Computed values

| Compound | Symmetry | System | Method | Result |
|---|---|---|---|---|
| Fe5Pt3Ni2 | P4/mmm | - | GGA-PBEsol | atomic volume 12.4 A^3/atom |
| Co4GeP | P-6m2 | - | GGA-PBE | unit-cell parameter a 3.902 Å; lattice parameter c 4.992 Å; density 8.562 g cm⁻³; average distance from each atom to its closest neighbor 2.316 Å |
| MgSnN2 | R3m | - | MACE-MPA-0 (machine-learned potential) | isotropic shear modulus μ (Hill approximation) 56.63 GPa; VRH Young's modulus 148.2 GPa; elastic stiffness c11 219.8 GPa; elastic stiffness c12 91.66 GPa; elastic stiffness c13 70.18 GPa; elastic stiffness c33 258.3 GPa |
| ScAl2N3 | P6_3mc | applied [1-100]–[11-20] shear of +2.25% | HSEsol | computed energy gap 4.48 eV |